First-principles data

Compound	System	Method	Remark	Result
W(110) with 5.3×10¹⁴ Cl/cm² on its terrace	etch step *WCl4 + *Cl → WCl5(g) (the W is an adatom, and takes Cl from the terrace), in-plane supercell area: 1.13 nm2	RPBE//r²SCAN+rVV10	not checked against measurements	reaction energy (to the adsorbed products, before desorption) 0.26 eV
adsorbate-free Si0.5Ge0.5(001)-(2×1) with its in-plane lattice constrained to that of Si (−2.0%)	reaction B (adatom) + Si (top layer) → B (top layer) + Si (adatom) (an adatom's exchange into the top layer), 2.36 nm² simulation cell	rev-vdW-DF2//r²SCAN+rVV10	not checked against measurements; one random arrangement of the alloy	reaction energy -0.55 eV; reaction energy (to the product, at the best site found) -0.67 eV